* SiSe₂ (I4̄2d): r²SCAN+rVV10 first-order pressure coefficient of the electronic gap -95.5 meV/GPa, theoretical volumetric deformation potential of the energy gap 2.52 eV, theoretical direct-gap volume deformation potential a_V 5.59 eV, bulk modulus of elasticity 26.4 GPa
* OsOF₄ (P2₁/c): r²SCAN+rVV10 first-order pressure coefficient of the electronic gap -19.3 meV/GPa, theoretical volumetric deformation potential of the energy gap 0.34 eV, theoretical direct-gap volume deformation potential a_V 0.36 eV, bulk modulus of elasticity 17.9 GPa